Simulation summary

trigonal CO8Si3 (P3)
functional: PBE
formation energy from the elements: -2.24 eV atom⁻¹

tetragonal B2Ga2InP5 (I-4m2)
functional: PET-MAD-S 1.6 (machine-learned potential)
formation energy from the elements: -0.21 eV atom⁻¹

tetragonal AlGaIn2N4 (I-42m)
functional: PBE
formation energy from the elements: -0.36 eV atom⁻¹

manganese aluminium boride MAB phase
functional: AM05
remark: doubtful: it includes the strain energy of another functional's geometry
formation energy from the elements: -0.55 eV atom⁻¹

rhombohedral GaInNSb (R3m)
functional: LDA
formation energy from the elements: -0.20 eV atom⁻¹

beta1-AlCu3 (Fm-3m)
functional: r²SCAN
formation energy from the elements: -0.18 eV atom⁻¹
measured: AlCu3 (phase not stated): formation enthalpy -16.8 kcal/mol (298 K)

Mn2TiSnO6 (R3)
functional: r²SCAN
remark: doubtful: it includes the strain energy of another functional's geometry
formation energy from the elements: -2.35 eV atom⁻¹

tetragonal O6PbRu2Sn (P4/mmm)
functional: MACE-MPA-0 (machine-learned potential)
formation energy from the elements: -1.01 eV atom⁻¹

cubic titanium(II) selenide (Pm-3m)
functional: PET-OMAD-S (machine-learned potential)
formation energy from the elements: -0.94 eV atom⁻¹
measured: TiSe (phase not stated): formation enthalpy -222 kJ/mol (298.15 K, provisional value, uncertainty 42 kJ/mol, phase homogeneity range uncertain, calorimetry)

rhombohedral AsBGaSb (R3m)
functional: optB86b-vdW
formation energy from the elements: 0.08 eV atom⁻¹

orthorhombic ordered Sn2.5Ge0.5Pb2 (Imm2)
functional: PET-MAD-S 1.6 (machine-learned potential)
formation energy from the elements: 0.12 eV atom⁻¹

orthorhombic Cd2Sn2Ti2Zr (Fmmm)
functional: PBEsol
remark: doubtful: it includes the strain energy of another functional's geometry
formation energy from the elements: -0.23 eV atom⁻¹

cubic Ba2O6PbSn (Fm-3m)
functional: WC
formation energy from the elements: -2.02 eV atom⁻¹

hexagonal tantalum monoarsenide (P6_3/mmc)
functional: SCAN
remark: doubtful: it includes the strain energy of another functional's geometry
formation energy from the elements: -0.48 eV atom⁻¹

Gd6Pt13Ge4 (Im-3m)
functional: PBE+U
formation energy from the elements: -0.93 eV atom⁻¹

trigonal C4Si3Zr (P3m1)
functional: MACE-MPA-0 (machine-learned potential)
formation energy from the elements: -0.04 eV atom⁻¹

rhombohedral AuInSSe (R3m)
functional: PET-MAD-S 1.6 (machine-learned potential)
remark: doubtful: it includes the strain energy of another functional's geometry
formation energy from the elements: -0.38 eV atom⁻¹

S3Se3Sn2Ti, two-dimensional structure
functional: PBEsol
formation energy from the elements: -0.55 eV atom⁻¹

tetragonal BeHg3O4 (I-42m)
functional: WC
formation energy from the elements: -0.94 eV atom⁻¹

MnP-type palladium monogermanide (Pnma)
functional: TPSS
remark: doubtful: it includes the strain energy of another functional's geometry
formation energy from the elements: -0.47 eV atom⁻¹

hexagonal AlCo2Ni (P-6m2)
functional: LAK
remark: doubtful: it includes the strain energy of another functional's geometry
formation energy from the elements: -0.03 eV atom⁻¹

TiNbCo3Al3 (R-3m)
functional: SCAN
remark: doubtful: it includes the strain energy of another functional's geometry
formation energy from the elements: -0.24 eV atom⁻¹

NiAs-type nickel sulphide
functional: SevenNet-0 (machine-learned potential)
formation energy from the elements: -0.27 eV atom⁻¹
measured: formation enthalpy -92.8 kJ/mol (NiAs type, 298 K)

HfSnSi2O8 (I-4m2)
functional: WC
formation energy from the elements: -2.76 eV atom⁻¹